Q: What does DFT (r2SCAN) give for P substituting for Se (site 2 of 4) in Cd5Hg3S4Se4 in R3m (1 in 12)?
A: The lattice constant a is 4.244 Å, the lattice constant c is 83.48 Å, the mean distance from the doped site to its 4 nearest neighbours is 2.465 Å and the change in volume per atom is -0.721 %.

Task: estimate the DFT (r2SCAN) result for a substitutional lead impurity at the scandium site (Pb(Sc)) in Sc₂C (discandium carbide) in P-3m1 (sublattice concentration 1/18).
Answer: lattice constant a 3.333 Å, lattice constant c 5.610 Å, mean distance from the doped site to its 3 nearest neighbours 2.668 Å and change in volume per atom -0.285 %

Q: What does DFT (r2SCAN) give for a substitutional antimony impurity at the cobalt site (Sb(Co)) (6-fold site) in Hf₄Co₇Ge₆ in Im-3m (sublattice concentration 1/14)?
A: The lattice constant a is 7.902 Å, the mean distance from the doped site to its 6 nearest neighbours is 2.684 Å and the change in volume per atom is 4.791 %.

Q: What does DFT (r2SCAN) give for Sr₆IrRh in Amm2?
A: The lattice constant a is 9.994 Å, the lattice constant b is 4.267 Å and the lattice constant c is 13.92 Å.